First-principles data

Sc$_4$SiC$_2$Sb [P$\bar{6}$m2]; r2SCAN; spectral reflectance R(λ) at 450 nm: 47 %; spectral reflectance R(λ) at 550 nm: 53 %; spectral reflectance R(λ) at 633 nm: 56 %; spectral reflectance R(λ) at 650 nm: 56 %
Mg$_6$Rh$_5$Zn [Immm]; r2SCAN; density of states at the Fermi level: 0.34 per eV per atom
KSrCrO$_4$ [Pnma]; r2SCAN+U; calculated E$_g$ (direct): 0.34 eV
Ir3PdSn4 [P2/m]; r2SCAN; Ir 5d PDOS at E$_F$ (states/eV/Ir atom): 0.42; Pd 4d PDOS at E$_F$ (states/eV/Pd atom): 0.19; Sn 5s PDOS at E$_F$ (states/eV/Sn atom): 0.054; Sn 5p PDOS at E$_F$ (states/eV/Sn atom): 0.32